DFT results

InB₂P₂As in No. 156
functional: DFT-PBEsol
softest optical mode frequency at q = 0 (negative if unstable): 57.70 cm-1

Ti₂MoCN₂ in No. 107
functional: DFT-PBEsol
ρ_0λ within the basal plane: 5.595 10⁻¹⁶ Ω m²
ρλ product along [001]: 28.21 10⁻¹⁶ Ω m²
polycrystalline Poisson's ratio ν (Hill average): 0.275
longitudinal acoustic velocity (polycrystalline average): 8.841 km/s
isotropic aggregate V_S: 4.929 km/s
Debye temperature Θ_D from the average sound velocity: 766.9 K

HfTaTi2N4 in I-4m2
functional: DFT-PBEsol
ΔE_f: -1.7 eV atom⁻¹

BeZnS₂ in No. 115, uniaxial strain ε = -0.5% along [100]
functional: DFT-PBE
CBM effective mass: 0.43 m₀

InAlO₃ in No. 160, +2.4% equibiaxial strain in (0001)
functional: PBEsol on HSE06 bands with spin–orbit coupling
direction-averaged μ_e at 300 K: 289.6 cm² V⁻¹ s⁻¹
mean electron mobility in the plane of strain at 300 K: 311.4 cm² V⁻¹ s⁻¹
μ_e at 300 K (⊥ strained plane): 246.0 cm² V⁻¹ s⁻¹

AlB2-type yttrium diboride in No. 191
functional: DFT-PBEsol
300 K lattice-scattering resistivity in the basal plane: 12.14 μΩ·cm
ρ_ph(300 K) along c: 14.92 μΩ·cm
e-ph coupling constant: 0.381
300 K electron mean free path: 10.02 nm
measured: resistivity 39 μΩ cm (single crystal, in the basal plane, 293 K), resistivity 39 μΩ cm (298 K)

ordered Ga₀.₅Al₀.₅N in No. 156
functional: PBE+D3
CBM effective mass: 0.23 m₀

ordered Mo₀.₇₅W₀.₂₅ in No. 225
functional: PET-OMAD-S (machine-learned potential)
Hill shear modulus: 99.35 GPa
Hill-averaged Young's modulus: 265.4 GPa
maximum zone-centre phonon frequency ω_max of the modelled cell: 227.7 cm-1
ΔE_mix vs. Im3̄m Mo and Im3̄m W: -2.935 meV atom⁻¹
polycrystalline Poisson's ratio ν (Hill average): 0.336
longitudinal acoustic velocity (polycrystalline average): 5.623 km/s

HgS in P63/mmc
functional: PET-OMAD-S (machine-learned potential)
ΔE_f: 0.0 eV atom⁻¹
measured: HgS (P3121): formation enthalpy -58.2 kJ/mol (298 K, red form)

alpha-germanium(II) telluride in No. 160
functional: HSE06@PBE
calculated energy band gap: 0.6 eV
measured: optical gap 0.8 eV (crystalline, approximate absorption edge, probably Burstein-shifted above the true gap)

ordered Sn₀.₅Ge₀.₅O₂ in No. 119, -3% equibiaxial strain in (100)
functional: DFT-PBEsol
unit-cell parameter c: 9.414 angstrom
crystal density: 6.048 g/cc
average distance from each atom to its closest neighbor: 1.897 angstrom
shortest Ge–neighbor distance in the first coordination shell: 1.833 angstrom
longest Ge–X distance (X = first-shell neighbor): 1.997 angstrom
out-of-plane strain ε_⊥ for the (100) orientation: 2.124 %

MoIr in P-3m1
functional: SevenNet-0 (machine-learned potential)
ΔE_f: -0.1 eV atom⁻¹